{"formula": "wurtzite magnesium selenide", "sg": "P63mc, No. 186", "case": "type: rock salt", "xc": "derived from the RPA on a second structure type (on r²SCAN's orbitals)", "absolute RPA energy difference from the rock-salt form [meV per atom]": 7}
{"formula": "hexagonal lithium iodide", "case": "type: rock salt", "xc": "derived from the RPA on a second structure type (on r²SCAN's orbitals)", "absolute RPA energy difference from the rock-salt form [meV per atom]": 14}
{"formula": "wurtzite lithium chloride", "case": "type: rock salt", "xc": "derived from the RPA on a second structure type (on r²SCAN's orbitals)", "absolute RPA energy difference from the rock-salt form [meV per atom]": 5}
{"formula": "silver iodide", "sg": "F-43m, No. 216", "case": "type: rock salt", "xc": "derived from the RPA on a second structure type (on r²SCAN's orbitals)", "absolute RPA energy difference from the rock-salt form [meV per atom]": 21}
{"formula": "magnesium polonide", "sg": "P63mc, No. 186", "case": "type: rock salt", "xc": "derived from the RPA on a second structure type (on r²SCAN's orbitals)", "absolute RPA energy difference from the rock-salt form [meV per atom]": 37}
{"formula": "wurtzite silver bromide", "case": "type: rock salt", "xc": "derived from the RPA on a second structure type (on r²SCAN's orbitals)", "absolute RPA energy difference from the rock-salt form [meV per atom]": 40}